Pnma NiSi(001) on Ia-3 Sc2O3(110) was studied in r2SCAN+rVV10 (remark: this method failed a lab check: work of separation), where its ideal work of separation (W_sep) equals 2.13 J/m².
the interface between silver(001) and vanadium nitride (001) (rock salt structure) was studied in r2SCAN+rVV10, where its separation work equals 1.34 J/m², its effective work of adhesion min(W_sep, 2γ_metal) equals 1.34 J/m², its angle of contact equals 88.1 ° and its film–substrate separation equals 2.40 Å.
R-3m As(0001) on Fm-3m Cu(111) was studied in r2SCAN+rVV10, where its ideal work of separation (W_sep) equals 1.41 J/m², its d_min (film–substrate) equals 2.34 Å and its contact potential difference (CPD) equals -0.424 eV.
hexagonal scandium diboride (0001) grown on orthorhombic lanthanum chromite (110) was studied in r2SCAN+rVV10, where its d_min (film–substrate) equals 2.06 Å and its interface dipole potential equals 0.830 eV.
Within DFT-r2SCAN, cubic Sc3MgN in Pm-3m, No. 221 is found to have an energy released on reaction with solid magnesium of 0.05 eV per Mg atom and a first-step mass gain due to Mg uptake of 11.2 %.
Within r2SCAN+rVV10 with HSE06 band edges, 1L-α-In2Se3 (tetrahedral indium down)/purple plague (111) (remark: this method failed a lab check: a barrier's change between two contacts, against spectra) is found to have a Schottky barrier Φn of 0.152 eV and a Schottky barrier Φp of 1.39 eV.
Within r2SCAN+rVV10, fluorite-type praseodymium dihydride (110) grown on orthorhombic antimony selenide (101) (remark: this method failed a lab check: work of separation) is found to have an ideal work of separation (W_sep) of 1.76 J/m².
Within HSE06 with spin–orbit coupling, Al0.9375Ga0.0625N/In0.0625Al0.9375N on Al0.25Ga0.75N(10−10) (remark: this method failed a lab check: barrier for holes) is found to have an Ev(first layer) - Ev(second layer) of -0.193 eV.